First-principles data

Crystal, Space group, System, experiment, Method, Remark, Result
planar-constrained hexagonal h-AlN with 12.5% of the cations replaced by Zn and 12.5% by Ge, -, "stress-free, one quasi-random Al36Zn6Ge6N48 cell", -, r2SCAN, not checked against measurements, a-axis lattice constant 3.305 Å; c 4.267 Å
rock-salt AlN co-doped with 8.33 at.% Mg and 8.33 at.% Ge (cation basis), -, "stress-free, one quasi-random Al40Mg4Ge4N48 cell", -, LDA, not checked against measurements, a-axis lattice constant 4.042 Å
rock-salt AlN co-doped with 37.5 at.% Mg and 12.5 at.% Mo (cation basis), -, "stress-free, one quasi-random Al24Mg18Mo6N48 cell", -, r²SCAN+rVV10, not checked against measurements, a-axis lattice constant 4.194 Å
"strontium and tin co-doped zinc blende GaN, 12.5 at.% Sr and 12.5 at.% Sn on the cation sublattice", -, "stress-free, one quasi-random Ga36Sr6Sn6N48 cell", -, r²SCAN+rVV10, not checked against measurements, a-axis lattice constant 4.670 Å
planar-constrained hexagonal h-AlN with 16.7% of the cations replaced by Zn and 16.7% by Si, -, "clamped to the wurtzite phase's (0001) plane at 0% biaxial strain, one quasi-random Al32Zn8Si8N48 cell", -, LDA, not checked against measurements, a-axis lattice constant 3.079 Å; c 4.522 Å
rock salt GaN with Be on 25% of the cation sites and Zr on 25% of the cation sites, -, "stress-free, one quasi-random Ga24Be12Zr12N48 cell", -, LDA, not checked against measurements, a-axis lattice constant 4.292 Å
Mn-doped rocksalt ZnO with 25% of the cation sites substituted, -, "stress-free, one quasi-random Zn36Mn12O48 cell", -, r²SCAN+rVV10, not checked against measurements, a-axis lattice constant 4.297 Å
planar-constrained hexagonal h-GaN with 16.7% of the cations replaced by Ca and 16.7% by Si, -, "clamped to the wurtzite phase's (0001) plane at -2% biaxial strain, one quasi-random Ga32Ca8Si8N48 cell", -, LDA, not checked against measurements, a-axis lattice constant 3.143 Å; c 5.691 Å
SrTiO₃-based perovskite alloy with 2 Nd on the Sr sublattice and 2 Al on the Ti sublattice per 8 formula units, -, "one quasi-random cell, stress-free, space group Cm, pseudocubic axes a ≤ b ≤ c", -, r²SCAN+rVV10, not checked against measurements, a-axis lattice constant 3.847 Å; cell length b 3.863 Å; lattice constant c 3.863 Å; volume per formula unit 57.40 Å³; average inter-octahedral bond angle at the shared anions 168.4 degrees; maximum deviation from 90° of the angles between lattice vectors 0.2 degrees
CdSe, F4̄3m, -, "a = 6.078 Å (zinc blende, parallel to surface, X-ray diffraction)", r2SCAN, -, cell parameter a 6.130 Å